Simulation summary

| formula | symmetry | functional | calculated band gap [eV] |
|---|---|---|---|
| Rb(AsF3)(BF4) | P213 | HSE06 hybrid DFT | 8.10 |
| Ba2ZnSb2 | Ibam | HSE06 hybrid DFT | 0.80 |
| Mo3Ru2Rh4B6 | P1 | r2SCAN meta-GGA | 0.00 |
| Au3GaSb2 | P-62m | r²SCAN+rVV10 | 0.00 |